Calculated properties

compound	space group	case	lab value	method	remark	surface energy [J/m²]
ZnHgMgTe3(010) slab	Cm, no. 8	4.5 Å thick film	-	r2SCAN+D4	-	0.30
Pd2SrSi2(100) slab	I4/mmm, no. 139	4.3 Å thick film	-	SevenNet-l3i5 (machine-learned potential)	-	0.76
Cu2Y2O5(100) slab	C2/m, no. 12	17.2 Å thick film	-	r²SCAN	-	0.79
lutetium pyrosilicate(010) slab	P21/c, no. 14	15.9 Å thick film	-	SevenNet-l3i5 (machine-learned potential)	-	1.03
hcp Ag	P63/mmc	(10-11) surface, 6.6 Å film	Ag (Fm-3m): mean surface energy = 1.14 J/m² (crystal-vapor)	GGA-PBEsol	-	1.08
CoRuHfSc(110) slab	F-43m, no. 216	8.9 Å thick film	-	vdW-DF3-opt1	doubtful: it includes the strain energy of another functional's geometry	2.28
NiCoRu2(11-20) slab	R-3m, no. 166	3.9 Å thick film	-	HSE	doubtful: it includes the strain energy of another functional's geometry	2.23
GaFeZr4(110) slab	P4/mcc, no. 124	4.6 Å thick film	-	GGA-PBEsol	-	1.82
ZnMg3O4(100) slab	P4/nmm, no. 129	4.5 Å thick film	-	r2SCAN+rVV10	-	2.58
PdLa3Ge3(010) slab	Imm2, no. 44	10.8 Å thick film	-	HSE	doubtful: it includes the strain energy of another functional's geometry	1.30
Au2Ni(001) slab	C2/m, no. 12	6.7 Å thick film	-	DFT-LDA	doubtful: it includes the strain energy of another functional's geometry	1.83
ZnHg2CdS4(100) slab	I-42m, no. 121	8.6 Å thick film	-	HSE	-	0.67
Nb4RhPt3	P4/mmm	(110) surface, 5.9 Å film	-	HSE	doubtful: it includes the strain energy of another functional's geometry	2.61
RuBaP(100) slab	P4/nmm, no. 129	8.1 Å thick film	-	DFT-LDA	doubtful: it includes the strain energy of another functional's geometry	1.07
Al5CoTaTi3(110) slab	P4mm, no. 99	4.0 Å thick film	-	HSE	doubtful: it includes the strain energy of another functional's geometry	1.66
In2IrCa(010) slab	Cmcm, no. 63	10.4 Å thick film	-	GAM	doubtful: it includes the strain energy of another functional's geometry	0.58